First-principles data

| compound | symmetry | system | method | remark | result |
|---|---|---|---|---|---|
| amorphous Si3N4 with 4.3 NH2 and 4.3 NH per nm² | - | reaction [C4H8O]* + Ru(dmbd)(CO)3 → [C4H8O]Ru(dmbd)(CO)2* + CO (Ru(dmbd)(CO)3 = tricarbonyl(2,3-dimethylbutadiene)ruthenium) at a full inhibitor layer of butanal (bound by butanal → C4H8O*; 0.9 per nm²), 1.16 nm² cell, gas at 10 Pa | transition-state theory on r2SCAN+rVV10 | not checked against measurements; a spectator ligand has slipped on or left its metal; its edge-sharing tetrahedra may be unusually reactive; no saddle was found; one patch of a glass that a learned potential made; the products lie above the transition state; the slab has a lower form; with estimated vibrations | log10(r_net / s⁻¹) per site at 150 °C, competing reactions neglected -22.9; log10(r_net / s⁻¹) per site at 250 °C, competing reactions neglected -18.4; log10(r_net / s⁻¹) per site at 350 °C, competing reactions neglected -15.4 |
| free-standing rutile (P42/mnm) TiO₂(001) slab with 10 cation layers | - | 2×2 cell, with 2 × (O replaced by 2 F) on each face per 84 Å² cell | r2SCAN on r2SCAN+rVV10 geometries | not checked against measurements; these methods wrongly put other TiO2 phases below rutile | energy relative to the bulk rutile (P42/mnm) phase and free HF and H2O at 0 K 148.3 meV per cation |
| TiSi₂ | #70 | migration of the Pd interstitial, lattice parameters a < b < c | PBEsol on r2SCAN geometries | not checked against measurements | migration energy for three-dimensional diffusion 0.95 eV; transition-state solution energy of Pd, highest saddle, vs. elemental bulk Pd 3.12 eV |
| gas-phase reaction BCl3(NMe3) → BCl3 + NMe3 | - | - | a collision-limit estimate on ωB97M(2)//PBE0-D3(BJ) | not checked against measurements | common logarithm of an upper bound on the high-pressure-limit rate constant in s⁻¹ at 200 °C 4.4; common logarithm of an upper bound on the high-pressure-limit rate constant in s⁻¹ at 300 °C 6.9; common logarithm of an upper bound on the high-pressure-limit rate constant in s⁻¹ at 400 °C 8.7 |
| the gas-phase reaction RuCp2 → RuCp + Cp | - | - | a collision-limit estimate on PBE0-D3(BJ) with Lindemann falloff | not checked against measurements | lg(k_upper / s⁻¹) at 300 °C, 100 Pa of N₂ -30.2 |
| a-SiO₂ slab with 4.1 surface OH per nm² | - | reaction [C4H9O3P]H* + MoF6 → [C4H9O3P]MoF5* + HF at a full inhibitor layer of butylphosphonic acid (bound by BuPO3H2 + OH* → PC4H10O3* + H2O; 3.4 per nm²), less one molecule per cell,, supercell area 1.45 nm², p_gas = 10 Pa | transition-state theory on rev-vdW-DF2//r2SCAN+rVV10 | not checked against measurements; a higher saddle may lie on the way; from a constrained structure, not a true saddle; one patch of a glass that a learned potential made; the products lie above the transition state; the slab has a lower form; the top may be a constrained point on the way into the layer; with estimated vibrations | Arrhenius activation energy E_a with the adsorbed state as initial state, T = 400 °C 0.83 eV; log10 of the surface reaction rate constant relative to the adsorbed state, k in s⁻¹, T = 400 °C 7.0; base-10 logarithm of the reactive sticking coefficient, 400 °C -5.7 |
| InGaZnO₄ in the amorphous phase | - | Zn atom (neighbours O at 1.85, 1.93, 2.02 and 2.07 Å; nearest metal Ga at 2.93 Å), no defects, quench #4 | HSE06 ΔSCF on r2SCAN geometries | not checked against measurements; a learned potential made the glass | Zn 2p core-level binding energy shift relative to the Zn average in the defect-free film -0.09 eV |
| Si dangling bond back-bonded to three C atoms near the SiO₂/4H-SiC(11̄00) interface | - | 0.2 Å into the 4H-SiC from interface 1, total charge 0, reaction: Si• + H2 → Si-H + H | DFT-HSE06 | one path at one site in one model; the end was held apart, and is no minimum; this method missed its lab check | reaction energy, ΔE 0.96 eV |
| CF adsorbed on bare TiN(100) | - | coverage 0.86 per nm², intact | rev-vdW-DF2 | at best metastable, as a reacted form is lower in r2SCAN+rVV10 | shortest bond from adsorbate C to surface Ti 2.19 Å |
| Al(001)/P4mm-PbZr₀.₅Ti₀.₅O₃(001)/Al(001) junction in short circuit | - | 17 cation planes thick, ending in PbO, ordered alloy, fcc Al strained to fit the film, abrupt single-domain model | RPBE on r2SCAN+rVV10 geometries | the same calculation in HSE06 missed its lab check; an electrode reconstructed | n-type Schottky barrier with polarisation pointing away from the interface 1.02 eV; Φ_n (P pointing toward the interface) 0.32 eV; φ_Bp at the interface where P points from the electrode into the film 1.48 eV; Φ_p (P pointing toward the interface) 2.18 eV |
| dissociative electron attachment to gas-phase P(O)H yielding O⁻ and PH | - | - | PBE0-D3(BJ)//ωB97X-D3(BJ) | not checked against measurements | thermodynamic threshold energy at 0 K 4.21 eV |
| gaseous Cu(acac)(PH3) | - | name: (acetylacetonato)(phosphine)copper | ωB97M-V//ωB97X-D3(BJ) | not checked against measurements; the double hybrid and the other functionals disagree | IP_vert 7.71 eV; adiabatic ionisation potential (AIP) 7.19 eV |
| clean (110)-oriented NiAl surface | - | surface Al atom (bonded to 6 Ni and 4 Al, and to O of the adsorbate; level with the adsorbate-free surface's top heavy atom; one of 2 alike) beside reacted H2O2 (split into 2 × OH (on Al and Ni)), surface coverage 1.08 nm⁻² | r2SCAN+rVV10 | other products may be lower | min. Al-Ni bond distance 2.43 Å; longest Al–Ni bond 2.59 Å; minimum bond distance r_min(Al–Al) 2.83 Å; maximum Al–Al bond length 2.94 Å; bond length between surface Al and adsorbate O 1.97 Å |
| a-In–Ga–Zn–O with cation ratio In:Ga:Zn = 4:2:3 | - | O atom (bonded to 2 In and 1 Ga; 2.88 Å from the defect) at an O vacancy holding one H (charge -1; as H on metal; the missing O was bonded to 3 In; nearest metals In at 1.4 Å, In at 2.1 Å, In at 2.3 Å, Zn at 2.9 Å and Zn at 3.3 Å) | LAK on r2SCAN geometries | such values missed their lab check; a learned potential made the glass; it may ionize in a larger cell; metals trap two of the electrons, and in HSE06 such forms are almost never as stable as charge +1 | ¹⁷O quadrupole coupling C_Q (eQV_zz/h) 3.13 MHz |
| carbon-doped oxide (SiCOH) with two CH3 for every three Si (amorphous Si₂₇C₁₈O₄₅H₅₄ model) | - | one NO molecule | transition-state theory on r2SCAN+rVV10 | not checked against measurements; the glass is a bond-switching model; the search can miss sites where the gas takes an electron or reacts; uncertain by an order of magnitude or more; a real film may be far more permeable; in some cells one of the path's saddles is unconfirmed, so the barrier may be too low, or the top is approximate, as no saddle converged, or what the saddle joins is unconfirmed | 5-cell median of log₁₀ permeability at 25 °C in the dilute limit, with permeability in mol·m/(m²·s·Pa) -16.2; 5-cell median of log₁₀ permeability at 200 °C in the dilute limit, with permeability in mol·m/(m²·s·Pa) -15.6; 5-cell median of log₁₀ permeability at 400 °C in the dilute limit, with permeability in mol·m/(m²·s·Pa) -15.2 |
| Cu5/Ru(0001) | - | unreacted adsorbed state | DFT-PBEsol | the same calculation in r2SCAN+rVV10 missed its lab check | energy of the heaped or upright form less the flat-lying form 1.03 eV |
| bare Mo(110) | - | reaction Mo(NMe2)4 → Mo(NMe2)3* + NMe2* (Mo(NMe2)4 = tetrakis(dimethylamido)molybdenum), 1.12 nm² cell | rev-vdW-DF2//r2SCAN+rVV10 | r2SCAN+rVV10 missed its lab check on barriers; a higher saddle may lie on the way; other bonds change too; the adsorbed molecule has a nearly broken bond | activation energy E_a referenced to the adsorbed state 0.05 eV |
| gaseous AlCl3(NCMe) | - | name: (acetonitrile)trichloroaluminium | PBE0-D3(BJ)//ωB97X-D3(BJ) | not checked against measurements | IP_vert 10.08 eV; adiabatic ionisation potential (AIP) 9.67 eV; EA_vert 0.23 eV; electron affinity E(optimized neutral) − E(optimized anion) 1.34 eV; vertical photodetachment energy of the anion 3.03 eV |
| gaseous PtMe | - | name: methylplatinum | ωB97M-V//ωB97X-D3(BJ) | not checked against measurements; unsure, as CCSD(T) disagrees; includes a large, rough spin-orbit shift | EA_vert 1.17 eV; electron affinity E(optimized neutral) − E(optimized anion) 1.21 eV; vertical photodetachment energy of the anion 1.20 eV |
| CH₃CH₂CH₂ on the Ru/Si-terminated CsCl-type RuSi(110) surface | - | - | rev-vdW-DF2 | - | net charge of the adsorbed species by Bader analysis -0.18 e; work function change upon adsorption at one adsorbate per 0.97 nm² -0.43 eV; highest harmonic vibrational frequency of the adsorbate 3013 1/cm |
| gamma-InSe | #160 | I_{Se}, Wyckoff 3a site, 3-fold coordinated by In, mean neighbour distance 2.65 Å | HSE06 + a hydrogenic model with r2SCAN's band mass | this method missed its lab check | (0/+) thermodynamic transition level above the valence band edge 1.14 eV; (0/+) thermodynamic transition level below the conduction band edge 0.02 eV |
| a-In–Ga–Zn–O with cation ratio In:Ga:Zn = 2:2:1 | - | O atom (bonded to 1 In and 2 Ga; 3.40 Å from the defect) at interstitial H (charge +1; as a hydroxyl; nearest metals Ga at 2.3 Å, Ga at 2.5 Å, Zn at 2.6 Å, In at 2.7 Å and Zn at 3.2 Å) | HSE06 on r2SCAN geometries | such values missed their lab check; a learned potential made the glass | ¹⁷O quadrupole coupling C_Q (eQV_zz/h) -2.60 MHz |
| the reactant complex of the gas-phase reaction C6H5NH2 + Si(OCH3)(OSiH3)3 → CH3OH + Si(OSiH3)3(NHC6H5) | - | singlet; second reactant: a molecular model of a methoxy group; surface modeled: silica | ωB97X-D3(BJ) | - | S − S(separated reactants) at 298 K and 1 bar -197.6 J/(mol K); sum of Hirshfeld charges on the atoms of the first reactant 0.10 e |
| the gas-phase reaction Al(CH3CH(CH2)CH3)2(CH3O) → Al(CH3CH(CH2)CH3)2 + CH3O | - | - | RPBE//PBE0-D3(BJ) | not checked against measurements | reaction enthalpy Δ_rH at T = 298 K 417.5 kJ/mol |